According to PET-OMAD-S (machine-learned potential), Ag$_{3}$PSe$_{4}$ (I$\bar{4}$2m) has a B$_{0}$ of 56 GPa. At the DFT-r2SCAN level, a platinum substitutional on gold ($\mathrm{Pt_{Au}}$) (site 3 of 4) in Au$_{7}$Pd$_{3}$ (C2/m) (doped with 14.3% platinum) shows a N(E) within ~0.4 eV of E$_{F}$ of 0.545 states/eV per atom.